{"compound": "Rb2YBiTe4", "space_group": "P2/m", "method": "r²SCAN", "static dielectric constant": 19.5}
{"compound": "TiSiC2", "space_group": "R3m", "method": "r²SCAN", "static dielectric constant": 18.5}
{"compound": "Cu2B2S3Se", "space_group": "C2", "system": "+2% equibiaxial strain in (001), other strain components zero", "method": "r²SCAN", "static dielectric constant": 9.6}
{"compound": "Cs3NbO2S2", "space_group": "Imm2", "method": "PBEsol", "static dielectric constant": 7.0}
{"compound": "Ba2ReH7", "space_group": "Cm", "system": "-1.6% (001) biaxial strain", "method": "r²SCAN", "static dielectric constant": 10.7}
{"compound": "KLiO", "space_group": "Cmce", "system": "+1.5% shear, axes [100] and [010]", "method": "PBEsol", "static dielectric constant": 10.5}
{"compound": "SrAgO2", "space_group": "C2/m", "system": "[001] axis strained uniaxially by +2.4%", "method": "r2SCAN+D3(BJ)", "remark": "doubtful", "static dielectric constant": 17.4}
{"compound": "NaNbSe3", "space_group": "R-3", "method": "r²SCAN", "remark": "doubtful", "static dielectric constant": 24.0}
{"compound": "CsScS2O8", "space_group": "P-3m1", "method": "r²SCAN", "static dielectric constant": 6.9}
{"compound": "KZn2AlO4", "space_group": "I-42m", "method": "PBEsol", "static dielectric constant": 8.3}
{"compound": "Al5AsSb4", "space_group": "I-4", "method": "PBEsol", "static dielectric constant": 13.1}
{"compound": "CdZn5SSe5", "space_group": "Cm", "method": "PBEsol", "remark": "doubtful", "static dielectric constant": 10.1}
{"compound": "Ra2TlTaO6", "space_group": "Fm-3m", "method": "PBEsol", "static dielectric constant": 37.2}
{"compound": "Na2SeO4", "space_group": "I-42m", "system": "using the Na2TeO4 cell parameters", "method": "r²SCAN", "static dielectric constant": 4.3}
{"compound": "AlGaSe5", "space_group": "I-4", "method": "PBEsol", "static dielectric constant": 20.7}
{"compound": "In4Al2AsP5", "space_group": "P3m1", "method": "PBEsol", "remark": "doubtful", "static dielectric constant": 13.2}